Formula  Symmetry  System  Functional  Remark  Result
Li4AgCl5  R-3m  +2% uniaxial strain along [11-20], other dimensions held  PBE  doubtful  hole effective mass (harmonic mean over directions) 2.959 mₑ
InAlCO  No. 156  (0001)-plane biaxial strain: -2.4%  PBEsol  -  ε<sub>⊥</sub> (normal to the (0001) plane) 1.841 %
In5AlPSb5  Cm  -  MACE-MPA-0 (machine-learned potential)  -  softest optical mode frequency at q = 0 (negative if unstable) 37.50 1/cm
LuScSi<sub>2</sub>O<sub>7</sub>  No. 15  -  r²SCAN  -  volume 12.1 Å³/atom